α-quartz germanium dioxide in No. 152, Ga-for-Ge substitution by r2SCAN, against HSE06's band edges -> E$_A$ − E$_V$ for Ga 2.24 eV, distance of the deepest charge transition level from the closer band edge 2.24 eV